compound; space group; case; theory; remark; result
K4AgAuBi2; C2/m; +1% biaxial strain in the (100) plane; HSE06@PBE; -; computed band gap E_g 1.40 eV
MnNiF₄; Cmmm; -; RPBE; -; maximum local spin moment 4.045 Bohr magnetons
Sb₂S₂Te; I4₁md; -; GGA-PBE; doubtful: it relaxed to a cell whose proportions differ from the given one's by over 8%; heat of formation -0.07 eV atom⁻¹
MgZnTe2; P3m1; +0.8% biaxial strain in the (0001) plane; GGA-PBEsol; -; "strain energy per atom 0.879 meV per atom; mean biaxial stress (tension positive) 0.600 GPa"
K₃NaCr₂O₈; P3̄m1; uniaxial strain ε = +2% along [0001]; GGA-PBEsol; -; strain averaged over the two transverse directions -0.376 %
CoAg; P6̄m2; -; WC; -; magnetization M 0.87 μB/atom
Sr₃TiRu₂O₉; Cmmm; uniaxial strain ε = +2.25% along [100]; GGA-PBE; -; "D(E) averaged from about 0.4 eV below to about 0.4 eV above E_F 0.362 states/eV per atom; spin polarisation near the Fermi level -19.17 %; maximum local spin moment 1.185 Bohr magnetons; strain energy per atom 4.157 meV per atom; σ_uniaxial (tensile > 0) 4.704 GPa"
Pb₂AsTaO₆; Amm2; uniaxial strain ε = -2% along [001]; HSE06@PBE; -; computed band gap E_g 1.23 eV